With r2SCAN meta-GGA, we obtain for Ge2 La1 Zn2 (space group No. 12) a mean La-site bond distance (CN = 16) of 3.382 Å.
With r2SCAN meta-GGA, we obtain for La2CuAl3 (space group Cm) a mean La-site bond distance (CN = 16) of 3.449 Å.